First-principles data

InGaZnO₄ in the amorphous state, Ga atom (bonded to 4 O and 1 H; to 4 O without the defect; 1.68 Å from the defect) at interstitial H (charge -1; as H on metal; nearest metals Zn at 1.7 Å, Ga at 1.7 Å, Ga at 3.1 Å, In at 3.4 Å and In at 3.4 Å)
functional: LAK on r²SCAN geometries
remark: such values missed their lab check; a learned potential made the glass; usually not the lowest form at this charge; includes a lasting rearrangement of the glass; the sign means little, as η is near 1
C_Q(⁷¹Ga): 20.5 MHz

Ga₂O₃ in the amorphous state, Ga atom (bonded to 4 O at 1.80 to 1.86 Å), defect-free, melt-quenched sample 2
functional: LAK on r²SCAN geometries
remark: such values missed their lab check; a learned potential made the glass
C_Q(⁷¹Ga): 11.3 MHz